According to r2SCAN meta-GGA, SrCaSi(001) (#62) has a specific surface energy of 0.70 J/m².

According to r2SCAN meta-GGA, the (100) surface of Fe6CoPt (Pm-3) has a specific surface energy of 2.29 J/m².

At the r2SCAN meta-GGA level, Sc2VFe3(10-10) (#194) shows a specific surface energy of 1.88 J/m².

According to r2SCAN meta-GGA, CuBeTiPN4(112) (#82) has a specific surface energy of 2.00 J/m².

According to r2SCAN meta-GGA, GdCo(101) (#141) has a specific surface energy of 1.42 J/m².

At the r2SCAN meta-GGA level, Ru3GaGe2(103) (#123) shows a specific surface energy of 1.64 J/m².

According to r2SCAN meta-GGA, Zr4Sb3(321) (#220) has a specific surface energy of 1.32 J/m².

According to r2SCAN meta-GGA, the (110) surface of K6PbMgSc4S12 (P2/m) has a specific surface energy of 0.37 J/m².

According to r2SCAN meta-GGA, Mg2Pd2H(110) (#64) has a specific surface energy of 1.09 J/m².

According to r2SCAN meta-GGA, Hf3MnRuAlO(100) (#216) has a specific surface energy of 2.25 J/m².

According to r2SCAN meta-GGA, the (120) face of wadsleyite (Mg2SiO4) has a specific surface energy of 1.66 J/m².

According to r2SCAN meta-GGA, GeI2(100) (#227) has a specific surface energy of 0.09 J/m².